First-principles data

r²SCAN predicts that a lithium-on-zirconium substitution (Li_{Zr}) in HZO (P21, monoclinic) (an ordered alloy) has a Bader charge of the Li atom (defect charge +2) of 0.90 e, a Bader charge of the Li atom (defect charge +1) of 0.91 e, a Bader charge of the Li atom (defect charge -1) of 0.91 e and a Bader charge of the Li atom (defect charge -3) of 0.92 e.
r2SCAN+rVV10 gives a lithium-on-molybdenum substitution (Li_{Mo}) in alpha-molybdenum ditelluride a Bader charge of the Li atom (defect charge 0) of 0.86 e and a Bader charge of the Li atom (defect charge -3) of 0.87 e.